First-principles data

Crystal; Space group; Method; Remark; Electron band mass [mₑ]
ordered Zn₀.₅Cd₀.₅S₀.₂₅Te₀.₇₅; Cmm2, no. 35; r²SCAN; -; 0.11
Pb₅GeSe₆; P6̄2m, no. 189; HSE12s; doubtful: the gap is so narrow that the bands may be inverted; 0.14
ordered In₀.₇₅Ga₀.₂₅Te₀.₂₅Se₀.₇₅; Pm, no. 6; MVS; doubtful; 0.40
ordered Cs₁.₅Rb₀.₅PdH₄; P4̄, no. 81; PBEsol; -; 1.19
SrScAgTe₃; P2₁/m, no. 11; r2SCAN-L; -; 0.55
HgP₂; Pna2₁, no. 33; PBEsol; doubtful; 0.23
NaHgF₃; R3c, no. 161; MS0; -; 0.48
YMoN₃; P2₁/m, no. 11; LDA; -; 0.80
ordered Rb₀.₂₅K₀.₇₅Na₀.₅Li₀.₅Te; Fmm2, no. 42; SCAN; -; 0.25
Lu₃NbO₇; Cmcm, no. 63; PBEsol; doubtful; 2.33
PbSbO2I; Cmcm; r2SCAN+rVV10; -; 0.36
ThPbI₂Br₄; Cc, no. 9; MS1; doubtful; 1.28